Calculated properties

1. Hg₂PbP₂ (Cmcm, no. 63): DFT-PBEsol (remark: doubtful) average nearest-neighbor distance at the 2-coordinate Hg site 2.805 Å